PET-OMAD-S (machine-learned potential) gives monoclinic Zn2Cd4Se3S3 (Pc, #7) (2:2 superlattice) a heat of formation of -0.62 eV/atom. SevenNet-0+D3(BJ) (machine-learned potential) gives monoclinic ordered Mg0.5Cd0.5Cl2 (C2/m, #12) a heat of formation of -1.64 eV/atom. PET-OMat-S (machine-learned potential) gives trigonal AlIn2As3 (P3m1, #156) a heat of formation of -0.29 eV/atom. PET-OMAD-S (machine-learned potential) predicts that orthorhombic Ir4ZrCa (Pmma, #51) (2:2 superlattice) has a heat of formation of -0.55 eV/atom. PET-MAD-S 1.6 (machine-learned potential) predicts that tetragonal SnIn5Cu2 (P4mm, #99) has a heat of formation of 0.08 eV/atom. SevenNet-l3i5+D3(BJ) (machine-learned potential) predicts that orthorhombic scandium tantalate (ScTaO4) (Cmmm, #65) has a heat of formation of -3.19 eV/atom. LAK gives hexagonal WSiC2 (P63mc, #186) (remark: doubtful: it includes the strain energy of another functional's geometry) a heat of formation of 0.34 eV/atom. In the lab, NaNbO3 (Pbcm) shows a formation enthalpy of -1315.9 kJ/mol (298 K). r²SCAN predicts that orthorhombic sodium niobium oxide (NaNbO3) (Amm2, #38) has a heat of formation of -2.78 eV/atom. GGA-PBE gives monoclinic Cu2NiCoTi4 (P21/m, #11) (2:2 superlattice) a heat of formation of -0.18 eV/atom. PET-OMat-S (machine-learned potential) gives hexagonal Nb2Ta4C3N3 (P-62m, #189) (1:1 superlattice) a heat of formation of -0.78 eV/atom. GGA-PBE gives tetragonal Al2Co4TiTa (P4/mmm, #123) (2:2 superlattice) a heat of formation of -0.46 eV/atom. GGA-PBEsol gives monoclinic Hg2CdZnS4 (Pm, #6) (3:3 superlattice) a heat of formation of -0.42 eV/atom.